formula; case; theory; remark; result
the reaction Co(tmeda)Cl2* + H* → Co(tmeda)Cl* + HCl* on Al/Co-terminated CoAl(110); tmeda: tetramethylethylenediamine; harmonic transition-state theory on RPBE//rev-vdW-DF2; "may include the slab's own magnetism; only an estimate, as no saddle converged"; "log10 of the forward reaction rate per site in s⁻¹ at unit coverages and 200 °C -1.3; log10 of the forward reaction rate per site in s⁻¹ at unit coverages and 300 °C 1.2; log10 of the forward reaction rate per site in s⁻¹ at unit coverages and 400 °C 3.0"
rutile TiO2 with 1 Ca for Ti and 2 Ta for Ti in 8 formula units; lowest arrangement found, stress-free, space group Cm, the ideal rutile cell's axes a ≤ b, single domain at 0 K and fixed strain; DFT (LDA); "the same calculation in r2SCAN+rVV10 missed its lab check; the cell is polar, so this may be a frozen ferroelectric's response; undoped rutile TiO2 comes out much too soft"; "smallest eigenvalue of the static dielectric tensor 63.9; intermediate principal component of the diagonalized static dielectric tensor 92.2; highest principal value of the static permittivity tensor 97.1"
the aqueous equilibrium [In(NH3)4(H2O)2]³⁺ + NH3 ⇌ [In(NH3)5(H2O)]³⁺ + H2O; -; PBE0-D3(BJ)/SMD//B3LYP-D4 with no outer waters; "the same calculation in ωB97M-V/SMD missed its lab check; the method's mean absolute error on like measurements is 8.8 log units"; log₁₀ K_bind (25 °C) 4.7
H-passivated Si(110); "reaction Si3H8(g) + H* → SiH3* + Si2H6(g) (exchange with a surface group; the molecule's Si atom gives one of its own H atoms to the leaving group, and takes the surface's) at a surface Si atom, lateral cell area of 1.25 nm²"; r²SCAN+rVV10; -; "d_Si-Si (new bond, final state) 2.35 Å; Si-H bond length of the newly formed bond in the product 1.48 Å"